Computed values

HSE06 gives interstitial In near the interface of amorphous Al2O3 on amorphous InGa3Zn2O8 (2.8 Å into the amorphous InGa3Zn2O8 from interface 1, bonded to 6 O at charge +3, bonded to 1 Ga + 3 O at charge +1, Fermi level at the VBM of amorphous InGa3Zn2O8, against tetragonal In) (remark: one site in one model; a hybrid's energy for a metal is a doubtful reference; not checked against measurements) a formation energy for a defect charge of +2 of -3.97 eV and a formation energy for a defect charge of +1 of -1.44 eV.
HISS gives O_i point defect near the interface of a-Al2O3 on a-InGaZn4O7 (1.4 Å into the amorphous Al2O3 from interface 2, bonded to 2 Al + 1 In at charge +1, bonded to 2 Al + 1 In at charge -2, Fermi level at the VBM of amorphous InGaZn4O7, against O2 molecules) (remark: one site in one model; the defect moves or rebonds away from this site; not checked against measurements) a formation energy for a defect charge of -2 of 5.12 eV.
optB88-vdW//rev-vdW-DF2 predicts that CH3CHI(ads) on Cl-precovered Rh(111) with an Cl areal density of 6.0 × 10^14 cm⁻² (cell cross-section 1.01 nm^2) (remark: the same calculation in rev-vdW-DF2 missed its lab check on clean surfaces) has an E_f [CH4(g)/HI(g)/H2(g) reference] of 0.73 eV.
HSE06 predicts that aluminum vacancy near the Al2O3/Al0.25Ga0.75N(0001) interface (4.1 Å into the Al0.25Ga0.75N from interface 2, the N face, (000-1), of Al0.25Ga0.75N against Al2O3, at a site bonded to 4 N, Fermi level at the VBM of Al0.25Ga0.75N, against fcc Al) (remark: one site in one model; the defect moves or rebonds away from this site; not converged with the cell's size; a hybrid's energy for a metal is a doubtful reference; not checked against measurements) has a formation energy for a defect charge of +4 of 6.39 eV.
r2SCAN+rVV10//rev-vdW-DF2 predicts that CH3CHI adsorbed on Ru(0001) precovered with 1.9 chd per nm² (1.59 nm² cell, chd: 1,3-cyclohexadiene) (remark: the same calculation in rev-vdW-DF2 missed its lab check on clean surfaces; an adsorbed state may be short-lived) has an E_f [CH4(g)/HI(g)/H2(g) reference] of 2.31 eV.
r2SCAN predicts that a Si vacancy near the SiO2/Si(111) interface (in Si, 3.8 Å from interface 2, site coordinated by 4 Si, E_F at the Si VBM, chemical potential referenced to Si) (remark: one site in one model; not checked against measurements) has a formation energy for a defect charge of -2 of 5.36 eV.
rev-vdW-DF2 predicts that RuCp adsorbed on Al/Ru-terminated RuAl(110) (remark: this method missed its lab check) has an energy of formation from Ru(s), CH4(g) and H2(g) of 4.90 eV.
r2SCAN+rVV10//rev-vdW-DF2 gives HfNI3/HfN(100) with mixed Hf/N termination (remark: the same calculation in rev-vdW-DF2 missed its lab check) a formation energy ΔE_f with respect to solid hafnium and gaseous HI, NH3 and H2 of -9.31 eV.
HISS predicts that W replacing Hf near the interface of amorphous HfO2 on a single WSe2 layer (1.8 Å into the amorphous HfO2 from interface 1, at a site bonded to 5 O, Fermi level at the VBM of monolayer WSe2, against bcc W and hcp Hf) (remark: one site in one model; a hybrid's energy for a metal is a doubtful reference; not checked against measurements) has a formation energy for a defect charge of 0 of 5.80 eV.
r2SCAN+rVV10//rev-vdW-DF2 gives atomic H adsorbed on Ir(111) precovered with 6.2 CN per nm² (1.61 nm² cell) (remark: the same calculation in rev-vdW-DF2 missed its lab check on clean surfaces; the search may have missed a lower arrangement of the layer) a formation energy with H2(g) as the reference state of -0.24 eV.
HISS gives La_Si defect near the interface between amorphous La2O3 and the amorphous SiO2 beneath it (2.7 Å into the amorphous SiO2 from interface 1, at a site bonded to 4 O, Fermi level at the VBM of amorphous La2O3, against double hcp La and Si) (remark: one site in one model; includes a wider rearrangement of the stack; not converged with the cell's size; a hybrid's energy for a metal is a doubtful reference; not checked against measurements) a formation energy for a defect charge of -1 of 2.70 eV.
optB88-vdW//rev-vdW-DF2 predicts that CHCCHCC adsorbed on Al/Ir-terminated IrAl(110) precovered with 15.6 Al per nm² (1.02 nm² cell) (remark: the same calculation in rev-vdW-DF2 missed its lab check on clean surfaces; the surface itself rearranges) has a ΔE_form (ref. CH4(g) and H2(g)) of 7.10 eV and an adsorption energy penalty vs. the clean surface (positive = weaker binding) of -0.10 eV.
r2SCAN+rVV10//rev-vdW-DF2 gives Pt(C2H4)F5 adsorbed on the Pt(111) surface (remark: the same calculation in rev-vdW-DF2 missed its lab check; some starts fell apart, so it may be short-lived) a formation energy ΔE_f with respect to solid platinum and gaseous CH4, HF and H2 of 5.23 eV.
r2SCAN gives a near-interface arsenic vacancy at the Al2O3/In0.5Ga0.5As(001) interface with cation termination (4.9 Å into the In0.5Ga0.5As from interface 1, the upper cation-terminated (001) face of In0.5Ga0.5As against Al2O3, at a site bonded to 2 Ga + 2 In, Fermi level at the VBM of In0.5Ga0.5As, against grey As) (remark: one site in one model; the defect moves or rebonds away from this site; not checked against measurements) a formation energy for a defect charge of -3 of 5.15 eV.
HISS gives a Ge vacancy near the HfO2/Ge(001) interface (upper Ge(001)/HfO2 interface 1, 7.5 Å into the Ge, site with 4 Ge bonding partners, E_F at the VBM of Ge, against Ge) (remark: one site in one model; a nearby site is lower; a lower state of another sort isn't counted; not checked against measurements) a formation energy for a defect charge of 0 of 3.63 eV.
r2SCAN predicts that amorphous indium gallium oxide (In:Ga = 1:2 in atomic ratio) with interstitial fluorine (site where it relaxes to a fluoride ion in the -1 charge state, d(F–Ga) = 1.98 Å, d(F–In) = 2.17, 2.29 Å, E_F = E_C, μ_F = ½E(F2)) (remark: a learned potential made the glass; not checked against measurements; one site in one model; includes a lasting rearrangement of the glass) has an energy of formation for charge state -1 of -3.11 eV.
HISS gives interstitial O near the interfaces of the Si(001)/SiO2/ZrO2 stack (2.4 Å into the amorphous SiO2 from interface 3, the second interface of SiO2 with ZrO2, bonded to 2 Si at charge 0, bonded to 2 Si at charge -2, Fermi level at the VBM of Si, against O2 molecules) (remark: one site in one model; not converged with the cell's size; not checked against measurements) a formation energy for a defect charge of -2 of -0.31 eV.
r2SCAN predicts that Cl at an interstitial site in amorphous InGaZnO4 formed by cooling at 3 K/ps (averaged across sites, E_F at the CBM, relative to half the Cl2 energy) (remark: a learned potential made the glass; not checked against measurements) has an energy of formation for charge state -1 of -0.81 eV.
r2SCAN gives interstitial hydrogen near the 4H-SiC(1-100)/SiO2 interface (1.8 Å into the amorphous SiO2 from interface 2, bonded to 1 O at charge +1, bonded to 1 C at charge -1, Fermi level at the VBM of 4H-SiC, against H2 molecules) (remark: one site in one model; not converged with the cell's size; its depth differs with its charge; not checked against measurements) a formation energy for a defect charge of -1 of 0.39 eV.
HISS gives an O vacancy near the interface of orthorhombic HfO2(100) on amorphous SiO2 (0.3 Å into the orthorhombic HfO2 from interface 2, at a site bonded to 2 Hf + 1 Si, Fermi level at the VBM of orthorhombic HfO2, against O2 molecules) (remark: one site in one model; a nearby site is lower; a lower state of another sort isn't counted; not checked against measurements) a formation energy for a defect charge of +1 of 2.84 eV.
optB88-vdW//rev-vdW-DF2 gives CHCC adsorbed on the Al-terminated NiAl(100) surface (remark: the same calculation in rev-vdW-DF2 missed its lab check) a ΔE_form (ref. CH4(g) and H2(g)) of 3.41 eV.
HISS gives O_i point defect near the interface of a-HfO2 on a-In3GaZn2O8 (d = 5.1 Å into a-HfO2 (interface 1), coordination 3 Hf + 1 O for charge +2 and 3 Hf for charge -2, Fermi level at the a-In3GaZn2O8 valence-band maximum, μ from O2 molecules) (remark: one site in one model; includes a wider rearrangement of the stack; the defect moves or rebonds away from this site; not checked against measurements) a formation energy for a defect charge of -2 of 3.81 eV.
rev-vdW-DF2 gives adsorbed SiH2CH3 on NiSi(111) (mixed Ni/Si termination, PF3 precoverage 2.6 nm⁻²) (cell cross-section 1.16 nm^2) (remark: this method missed its lab check on clean surfaces; the layer rearranges into a higher form than its reference, and a lower one may exist) an E_f [CH4(g)/SiH4(g)/H2(g) reference] of -0.43 eV and an adsorption energy penalty vs. the clean surface (positive = weaker binding) of 0.29 eV.
HISS predicts that H interstitial near the interface between Al2O3 and In-terminated InP(001) (0.3 Å into the InP from interface 2, the lower cation-terminated (001) face of InP against Al2O3, bonded to 1 O at charge +1, bonded to 1 O at charge -1, Fermi level at the VBM of InP, against H2 molecules) (remark: one site in one model; the H stays a proton, with its electrons on the stack's own atoms; not converged with the cell's size; not checked against measurements) has a formation energy for a defect charge of -1 of 2.20 eV.